Calculated properties

Task: estimate the r2SCAN+rVV10 result for K3CeU2Te6 [C2/m].
Answer: volume 37.2 Å³/atom

Q: What does r2SCAN+U give for GaCrF5 [Immm, #71]?
A: The volume is 12.8 Å³/atom.

Q: What does r2SCAN give for Pd2Au6Al [C2/m]?
A: The volume is 16.5 Å³/atom.

Q: What does r2SCAN+rVV10 give for RhPtAu2Bi6 [P21/c, #14]?
A: The volume is 24.9 Å³/atom.

Q: What does r2SCAN+rVV10 give for Ba2SnSb2 [Cmc21, #36]?
A: The volume is 37.9 Å³/atom.

Task: estimate the r2SCAN result for Sc2Pt2In3Ge [Cm, #8].
Answer: volume 19.7 Å³/atom

Q: What does r2SCAN give for FePd [Pmma, #51]?
A: The volume is 13.8 Å³/atom.

Task: estimate the r2SCAN result for Zr2Ni2P3 [C2/m, #12].
Answer: volume 15.1 Å³/atom